Computed values

With r²SCAN+rVV10, corrected for spin-orbit coupling, we obtain for ClI (#14) a formation energy of -0.26 eV per atom. Experiment gives ClI (P21/c) a formation enthalpy of -8.44 kcal/mol, or -0.183 eV/atom (α, 298 K).